Computed values

WC run on NbRhSi (#216) finished: harmonic mean of the directional hole effective masses = 0.396 mₑ
r2SCANh run on In6PSb5 (#21), at 0.5 GPa finished: volume per atom = 32.8 Å³/atom
PBEsol run on HfZrTi2Si4 (Pm) finished: softest optical mode frequency at q = 0 (negative if unstable) = 136.1 cm^-1, electron-phonon coupling parameter = 0.131, mean free path of electrons at 300 K = 15.30 nm
HSE06 run on Cd3Zn2Se2Te3 (Imm2), +1% biaxial strain in the (010) plane finished: length of lattice vector a = 4.426 Å, unit-cell parameter b = 4.364 Å, c-axis lattice parameter = 31.51 Å, volumetric mass density = 5.505 g cm⁻³, average distance from each atom to its closest neighbor = 2.679 Å, min. Te–1NN distance = 2.663 Å
PBEsol run on ordered CuHgScTe0.5S2.5 (#1) (remark: without LO-TO splitting) finished: highest-frequency Γ mode without LO–TO splitting = 357 cm^-1
rSCAN run on LaAgPt2Al2 (#66) (remark: doubtful: it includes the strain energy of another functional's geometry) finished: formation energy per atom = -0.87 eV per atom
vdW-DF2 run on CuAlSe2 (#6), at 0.5 GPa finished: softest optical mode frequency at q = 0 (negative if unstable) = 17.93 cm^-1
SOGGA11 run on Mg3Sc4Cu (#123) finished: volume per atom = 23.3 Å³/atom